First-principles data

Within PET-MAD-S 1.6 (machine-learned potential), a neutral Ti-on-W antisite (next to 4 Ti and 4 W) in Ti3W5 in C2/m (24-atom cell, W-rich) is found to have a ΔE_f of 0.25 eV.
Neutral Te(Ti) in MoTiTe4 in P-6m2 (relative to the pure elements, supercell of 24 atoms) was studied in rev-vdW-DF2, where its ΔE_f equals 2.94 eV.
Within r²SCAN, neutral Te(i) in Pd2Te3 in P-3m1 (30-atom cell, Te-rich growth conditions) is found to have a ΔE_f of 1.78 eV.
Within r²SCAN, a neutral C interstitial in TaTi3C4 in Pm-3m (32-atom cell, from the pure elements) (remark: doubtful) is found to have a ΔE_f of 4.18 eV.
Neutral Sn(Zn) (6-fold site) in ordered Zn2Sn0.5Ge0.5O4 in C2/m (relative to the pure elements, supercell of 28 atoms) was studied in optB88-vdW (remark: doubtful: it includes the strain energy of another functional's geometry), where its ΔE_f equals 2.70 eV.
Neutral Pt(Sn) (next to 4 S and 2 Se) in SnPtS3Se in C2/m (relative to the pure elements, supercell of 48 atoms) was studied in PET-OMAD-S (machine-learned potential), where its ΔE_f equals -0.08 eV.
Neutral V(W) (next to 4 Ti and 4 W) in TiW in Pmmn (32-atom cell, Ti-rich growth conditions) was studied in GGA-PBEsol, where its ΔE_f equals 2.49 eV.
Neutral V(Sb) in Ti4SbN2S in P-6m2 (relative to the pure elements, supercell of 32 atoms) was studied in r²SCAN, where its ΔE_f equals 1.29 eV.
Within vdW-DF-cx, neutral V(Rb) in ordered Cs0.5Rb0.5Cd0.5Hg0.5Sb in P3m1 (relative to the pure elements, supercell of 24 atoms) (remark: doubtful: it includes the strain energy of another functional's geometry) is found to have a ΔE_f of 2.79 eV.
Within PET-OMat-S (machine-learned potential), neutral V(Al) (8-fold site) in Fe2AlSi in Pm-3m (relative to the pure elements, supercell of 32 atoms) is found to have a ΔE_f of 2.94 eV.
Neutral Au(Pd) in PdAuAg4 in C2/m (relative to the pure elements, supercell of 36 atoms) was studied in GGA-PBEsol, where its ΔE_f equals 0.14 eV.
Within HSE, a neutral Ar interstitial in Ti3N in P6322 (24-atom cell, N-rich) (remark: doubtful: it includes the strain energy of another functional's geometry) is found to have a ΔE_f of 6.91 eV.
Within optPBE-vdW, a neutral Cl interstitial in Sr3AsClBr2 in P4/mmm (28-atom cell, from the pure elements) (remark: doubtful: it includes the strain energy of another functional's geometry) is found to have a ΔE_f of -1.71 eV.
Within HSE, neutral O(i) in ordered Ag7Sn0.5Ge0.5 in Amm2 (relative to the pure elements, supercell of 32 atoms) (remark: doubtful: it includes the strain energy of another functional's geometry) is found to have a ΔE_f of -0.09 eV.
Neutral V(Sn) (next to 4 Sn) in ordered Sn0.3Ge0.7 in I-4m2 (30-atom cell, Ge-rich growth conditions) was studied in r²SCAN, where its ΔE_f equals 0.53 eV.
Within r²SCAN, neutral V(Ta) (4-fold site) in ordered TaWS3.5Te0.5 in P1 (relative to the pure elements, supercell of 24 atoms) (remark: doubtful: it includes the strain energy of another functional's geometry) is found to have a ΔE_f of 4.32 eV.
Within PET-OMAD-S (machine-learned potential), a neutral Ti vacancy (site 2 of 2) in NbTi2Mo2S10 in Cm (30-atom cell, from the pure elements) (remark: doubtful: it includes the strain energy of another functional's geometry) is found to have a ΔE_f of 5.75 eV.
Within vdW-DF-cx, neutral v(Se) (site 2 of 4) in WVS2Se2 in P1 (relative to the pure elements, supercell of 24 atoms) (remark: doubtful: it includes the strain energy of another functional's geometry) is found to have a ΔE_f of 2.81 eV.
Within GGA-PBEsol, a neutral O vacancy (next to 2 Pt and 1 Ru) in RuPtO4 in P21/c (24-atom cell, from the pure elements) is found to have a ΔE_f of 2.50 eV.
Neutral V(In) in MgIr2In in Fm-3m (relative to the pure elements, supercell of 32 atoms) was studied in GGA-PBEsol (remark: doubtful), where its ΔE_f equals 4.30 eV.
Within GGA-PBEsol, neutral Y(Al) in Y2ZnAl in P4/mmm (relative to the pure elements, supercell of 32 atoms) is found to have a ΔE_f of 2.03 eV.
Neutral O(i) in lithium hydroxide (LiOH) in P4/nmm (relative to the pure elements, supercell of 48 atoms) was studied in r2SCAN+D3(BJ), where its ΔE_f equals 1.21 eV.
Within r2SCAN+D3(BJ)-ATM+SOC, neutral V(Te) (site 1 of 4) in ordered Cd0.25Zn0.75Te in R3m (relative to the pure elements, supercell of 32 atoms) (remark: doubtful: it includes the strain energy of another functional's geometry) is found to have a ΔE_f of 3.27 eV.
Neutral V(Sr) (site 2 of 2) in Sr3Al2MoO9 in P-3m1 (relative to the pure elements, supercell of 45 atoms) was studied in r2SCAN+rVV10 (remark: doubtful: it includes the strain energy of another functional's geometry), where its ΔE_f equals 9.22 eV.
Within r2SCAN+rVV10, a neutral Au vacancy (site 1 of 3) in Ca2Au4AgAl3 in P-4m2 (30-atom cell, from the pure elements) is found to have a ΔE_f of 1.22 eV.
Within r²SCAN, neutral W(Mo) (next to 8 Mo) in ordered W0.25Mo0.75 in P4/mmm (32-atom cell, Mo-rich growth conditions) is found to have a ΔE_f of -0.01 eV.
Within r²SCAN, a neutral H interstitial in RuIrO4 in I41md (24-atom cell, from the pure elements) is found to have a ΔE_f of 0.01 eV.
A neutral Ni-on-Y antisite in Y2Ir3NiAl4 in P-4m2 (30-atom cell, from the pure elements) was studied in HSE (remark: doubtful: it includes the strain energy of another functional's geometry), where its ΔE_f equals 3.88 eV.
Within GGA-PBEsol, a neutral Te vacancy (4-fold site) in Y2PbTe4 in P-1 (35-atom cell, from the pure elements) (remark: doubtful) is found to have a ΔE_f of 3.08 eV.
Neutral V(Ba) in BaZrP2 in R-3m (relative to the pure elements, supercell of 28 atoms) was studied in TM (remark: doubtful: it includes the strain energy of another functional's geometry), where its ΔE_f equals 4.14 eV.
Neutral V(Ag) in silver cadmium iodide (Ag2CdI4) in I-42m (relative to the pure elements, supercell of 35 atoms) was studied in r2SCAN+SOC (remark: doubtful: it includes the strain energy of another functional's geometry), where its ΔE_f equals 0.92 eV.
Within optPBE-vdW, neutral H(i) in Cs2MnF2Cl4 in I4/mmm (relative to the pure elements, supercell of 36 atoms) (remark: doubtful: it includes the strain energy of another functional's geometry) is found to have a ΔE_f of 2.18 eV.